First-principles data

crystal & space group & theory & reflectance (λ = 450 nm) [%] & reflectance (λ = 550 nm) [%] & reflectance (λ = 633 nm) [%] & reflectance (λ = 650 nm) [%] \\
\hline
InHoTe2 & R-3m & r2SCAN+rVV10 & 48 & 39 & 36 & 36 \\
Ir8YLa3 & R3m & DFT (r2SCAN) & 56 & 61 & 72 & 72 \\
TbNi4B & P6/mmm & DFT (r2SCAN) & 57 & 62 & 63 & 62 \\
CaYRh4Ge4 & P4/mmm & DFT (r2SCAN) & 41 & 48 & 52 & 53 \\